First-principles data

At the HSE06 hybrid DFT level, BaCu2O4 in Cmmm shows a calculated E_gap of 2.65 eV.
At the r2SCAN+rVV10 level, Al₂WSiON₄ in P3m1 shows a mean atomic volume of 10.4 Å^3/atom.
According to r2SCAN meta-GGA, Y₇In₃N₂ in Cmmm has a ratio of the second-largest to the largest principal plasma energy of 0.85, a solar absorptance αs (flat surface) of 51 %, a luminous transmittance in daylight (10 nm film) of 25 %, a −Re(ε)/Im(ε) at a wavelength of 633 nm of 0.00, a reflectance R at λ = 633 nm of 52 % and a reflectance contrast between polarisations at 633 nm of 9 points.
According to HSE06 hybrid DFT, β-B2O3 in Cmc21 (temperature: 300) has a largest principal value of the lattice thermal conductivity tensor at 300 K (HSE06, phonon BTE) of 127.32 W m-1 K-1, an average lattice thermal conductivity without isotope scattering at 300 K from the Boltzmann transport equation using HSE06 of 123.52 W m-1 K-1, a four-phonon scattering fraction for heat-carrying phonons at 300 K (BTE, HSE06) of 2.4 %, a HSE06 BTE mean free path Λ50 at 50% thermal conductivity accumulation at 300 K of 181.6 nm, a BTE-calculated a-axis lattice thermal conductivity κL at T = 300 K at the HSE06 level of 127.32 W m-1 K-1 and a lattice thermal conductivity along the b axis at 300 K from the Boltzmann transport equation with HSE06 of 108.46 W m-1 K-1. In experiments on B2O3 (amorphous), the thermal conductivity is 0.52 W/(m K) (298 K, hot-wire).
At the r2SCAN meta-GGA level, Y₃NiRh₂ in Pnma shows a magnetic moment of 0.00 Bohr magnetons per atom.
At the r2SCAN+U level, CoAlO3 in R-3 shows an E_f of -2.26 eV atom⁻¹.
According to r2SCAN meta-GGA, the (112̄0) facet of lanthanum monosulfide in P6₃/mmc has a specific surface energy of 0.96 J/m².
At the HSE06 hybrid DFT level, RbSr₁₀SnSb₉ in Cc shows a calculated min. direct gap of 1.18 eV.